| compound | symmetry | theory | remark | result |
|---|---|---|---|---|
| As4Se5 | P2_1/m | rev-vdW-DF2 | - | effective mass of electrons 0.37 m_0 |
| CdPdCs2Br6 | I4/mmm | PBEsol | without LO-TO splitting | highest optical phonon frequency at Γ 236 cm⁻¹ |